Simulation summary

Within r2SCAN+rVV10, one Mn atom on free-standing pristine graphene, at 4% biaxial tension (where it lands) (remark: the spin state depends on the k-mesh) is found to have a Hirshfeld spin population of Mn, N↑ − N↓ of 5.52 μB and a net spin moment of 5.01 μB.
single Mn atom on freestanding pristine monolayer 1T-TiS2 (where it lands) was studied in r2SCAN+rVV10 (remark: the spin state depends on the k-mesh), where its Hirshfeld spin population of Mn, N↑ − N↓ equals 4.26 μB and its net spin moment equals 3.6 μB.